DFT results

1. tetragonal BaLa$_{3}$Ag$_{4}$ [P4/mmm], In incorporated on the Ag sublattice, 1 of 16 replaced: BEEF-vdW electronic DOS in a window of about ±0.4 eV centered on the Fermi energy 1.073 states/eV per atom
2. cubic RhNiCuZn [F$\bar{4}$3m], Cd incorporated on the Cu sublattice, 1 of 8 replaced: HSEsol electronic DOS in a window of about ±0.4 eV centered on the Fermi energy 0.584 states/eV per atom
3. tetragonal LuCu$_{2}$O$_{4}$ [I4$_{1}$/a]: BEEF-vdW electronic DOS in a window of about ±0.4 eV centered on the Fermi energy 0.361 states/eV per atom, DOS spin polarization near E$_{F}$ 38.51 %, maximum spin magnetic moment on a single atom 0.254 μB
4. orthorhombic La$_{3}$TiAl$_{2}$O$_{9}$ [Cmmm], neutral vacancy on the O sublattice (site 2 of 4), supercell size: 30 atoms: DFT-r2SCAN (remark: doubtful: the average over energy may be far from the value at the Fermi level itself, and can even change the other way) electronic DOS in a window of about ±0.4 eV centered on the Fermi energy 0.144 states/eV per atom, DOS spin polarization near E$_{F}$ 55.52 %
5. KSrNb2O6 [Cmmm], N substituting for O (site 1 of 2), 1 in 18: BEEF-vdW electronic DOS in a window of about ±0.4 eV centered on the Fermi energy 0.165 states/eV per atom
6. rhombohedral Au$_{3}$In$_{3}$Sb [R$\bar{3}$], Pb incorporated on the In sublattice, 1 of 12 replaced: DFT-r2SCAN electronic DOS in a window of about ±0.4 eV centered on the Fermi energy 0.351 states/eV per atom
7. Hf3Zr4N7 [R3], Se substituting for N (site 2 of 3), 1 in 14: r2SCAN-L electronic DOS in a window of about ±0.4 eV centered on the Fermi energy 0.352 states/eV per atom
8. Mn3Fe2Pd2Ni3 [P4mm], Au substituting for Pd (next to 8 Fe and 4 Pd), 12.5% Au: DFT-PBEsol electronic DOS in a window of about ±0.4 eV centered on the Fermi energy 0.843 states/eV per atom, DOS spin polarization near E$_{F}$ -38.69 %, total magnetic moment per cell 77.28 μB, maximum spin magnetic moment on a single atom 3.569 μB
9. hexagonal Sc$_{3}$As$_{2}$Te [P6$_{3}$/mmc], Se incorporated on the Te sublattice, 1 of 8 replaced: DFT-r2SCAN electronic DOS in a window of about ±0.4 eV centered on the Fermi energy 0.299 states/eV per atom
10. cubic IrGe$_{2}$ [Fm$\bar{3}$m], neutral vacancy on the Ge sublattice, supercell size: 24 atoms: rev-vdW-DF2 electronic DOS in a window of about ±0.4 eV centered on the Fermi energy 0.547 states/eV per atom
11. trigonal SrMgAl$_{4}$ [P$\bar{3}$m1], Cd incorporated on the Mg sublattice, 1 of 9 replaced: DFT-PBEsol (remark: doubtful) electronic DOS in a window of about ±0.4 eV centered on the Fermi energy 0.491 states/eV per atom
12. rhombohedral BaMgPdZn [R3m]: r2SCAN+SOC electronic DOS in a window of about ±0.4 eV centered on the Fermi energy 0.538 states/eV per atom
13. tetragonal Ta$_{2}$Se [P4/nmm], Fe incorporated on the Ta sublattice (14-fold site), 1 of 16 replaced: HSE06+D3(BJ) electronic DOS in a window of about ±0.4 eV centered on the Fermi energy 0.391 states/eV per atom, DOS spin polarization near E$_{F}$ 5.80 %, total magnetic moment per cell 4.058 μB, maximum spin magnetic moment on a single atom 3.214 μB
14. orthorhombic Ca$_{5}$MgGa$_{2}$ [Fmmm], Sr incorporated on the Ca sublattice (14-fold site), 1 of 20 replaced: DFT-r2SCAN electronic DOS in a window of about ±0.4 eV centered on the Fermi energy 0.824 states/eV per atom
15. tetragonal Sc$_{2}$PdCu [P4/mmm], neutral antisite Sc on the Cu sublattice, supercell size: 32 atoms: DFT-PBEsol electronic DOS in a window of about ±0.4 eV centered on the Fermi energy 0.865 states/eV per atom
16. tetragonal Ti$_{2}$MnIr$_{2}$NiAl$_{2}$ [P$\bar{4}$m2], Pt incorporated on the Ni sublattice, 1 of 4 replaced: TM electronic DOS in a window of about ±0.4 eV centered on the Fermi energy 0.407 states/eV per atom
17. CoPt7Ni6 [C2/m], Pd substituting for Pt (site 1 of 4), 1 in 21: DFT-r2SCAN electronic DOS in a window of about ±0.4 eV centered on the Fermi energy 0.945 states/eV per atom, DOS spin polarization near E$_{F}$ -59.00 %, total magnetic moment per cell 31.33 μB, maximum spin magnetic moment on a single atom 2.277 μB
18. Hf7ZrC3N5 [P3m1], O substituting for N (site 1 of 5), 5% O: DFT-PBEsol electronic DOS in a window of about ±0.4 eV centered on the Fermi energy 0.261 states/eV per atom
19. SrCaCu4Al6 [P6/mmm]: SCAN (remark: doubtful) electronic DOS in a window of about ±0.4 eV centered on the Fermi energy 0.311 states/eV per atom
20. orthorhombic Hf$_{3}$Co$_{2}$Ni$_{2}$Si$_{5}$ [Pmm2], neutral vacancy on the Hf sublattice (site 2 of 2), supercell size: 24 atoms: DFT-r2SCAN electronic DOS in a window of about ±0.4 eV centered on the Fermi energy 0.439 states/eV per atom, DOS spin polarization near E$_{F}$ 2.01 %, total magnetic moment per cell 2.715 μB, maximum spin magnetic moment on a single atom 1.594 μB
21. tetragonal Ag$_{17}$PdZn$_{2}$Al$_{4}$ [I4mm]: DFT (LDA) electronic DOS in a window of about ±0.4 eV centered on the Fermi energy 0.310 states/eV per atom
22. body-centered cubic V, substitutional Co, 1 of 32 replaced: r2SCAN+rVV10 electronic DOS in a window of about ±0.4 eV centered on the Fermi energy 1.462 states/eV per atom
23. monoclinic Pt$_{2}$Te$_{3}$ [C2/m]: vdW-DF3-opt1 electronic DOS in a window of about ±0.4 eV centered on the Fermi energy 0.360 states/eV per atom
24. trigonal Ba$_{3}$NbTi$_{2}$O$_{9}$ [P$\bar{3}$m1], neutral vacancy on the Ti sublattice, supercell size: 30 atoms: DFT-r2SCAN electronic DOS in a window of about ±0.4 eV centered on the Fermi energy 0.602 states/eV per atom
25. tetragonal ordered Ta$_{0.125}$Nb$_{0.875}$ [I4/mmm], neutral antisite Nb on the Ta sublattice, supercell size: 32 atoms: DFT-PBEsol electronic DOS in a window of about ±0.4 eV centered on the Fermi energy 1.393 states/eV per atom
26. B2 NiAl [Pm-3m], Zn substituting for Al, 12.5% Zn: DFT-r2SCAN electronic DOS in a window of about ±0.4 eV centered on the Fermi energy 0.465 states/eV per atom
27. Pt3Al [P4/mbm], As substituting for Al, 1 in 8: DFT-PBEsol electronic DOS in a window of about ±0.4 eV centered on the Fermi energy 0.491 states/eV per atom
28. B1 CdO, Bi incorporated on the Cd sublattice, 1 of 16 replaced: DFT-HSE06 electronic DOS in a window of about ±0.4 eV centered on the Fermi energy 0.044 states/eV per atom
29. ZrTi2SnS8 [P2/m], neutral Sn interstitial, 24-atom cell: rVV10 electronic DOS in a window of about ±0.4 eV centered on the Fermi energy 0.491 states/eV per atom
30. tetragonal VNi$_{2}$Si$_{3}$ [P$\bar{4}$m2], Mo incorporated on the vanadium sublattice, 1 of 4 replaced: DFT-PBEsol electronic DOS in a window of about ±0.4 eV centered on the Fermi energy 0.657 states/eV per atom
31. trigonal Nb$_{3}$Mn$_{8}$Ir [P3m1]: r2SCAN+rVV10 electronic DOS in a window of about ±0.4 eV centered on the Fermi energy 1.155 states/eV per atom
32. rhombohedral V$_{3}$CoGaSe$_{8}$ [R3m], P incorporated on the Se sublattice (next to 1 Ga and 3 V), 1 of 16 replaced: MS-PBEl (remark: doubtful: the average over energy may be far from the value at the Fermi level itself, and can even change the other way) electronic DOS in a window of about ±0.4 eV centered on the Fermi energy 0.273 states/eV per atom, DOS spin polarization near E$_{F}$ 60.63 %